We ran r²SCAN on Al2Na2PoTe3 (Fmm2, #42) and found that its direction-averaged optical dielectric constant is 6.806 and its zero-frequency electronic refractive index (directional average) is 2.609. When ordered Sn0.2Si0.8 (Imma, #74) is calculated with PET-OMAD-S (machine-learned potential), the mean atomic volume is 22.5 A^3/atom. When BSe (R-3m, #166) is calculated with HSE06+D3(BJ), the computed electronic band gap is 2.67 eV. When Pd (+0.8% [111] uniaxial strain) is calculated with PBEsol+DMFT, the maximum PM-phase persistent d-shell moment is 0.140 μB, the largest equal-time local magnetic moment of any d shell is 0.741 μB and the quasiparticle mass enhancement is 1.303.